Simulation summary

KNaAg2Te2 (P-3m1) was studied in DFT (PBEsol), where its harmonic mean of the directional hole effective masses equals 0.115 m_e, its polycrystalline shear modulus in the Voigt-Reuss-Hill approximation equals 14.81 GPa, its Hill-averaged Young's modulus equals 37.61 GPa, its elastic constant C$_{11}$ equals 83.49 GPa and its elastic constant C$_{12}$ equals 36.93 GPa.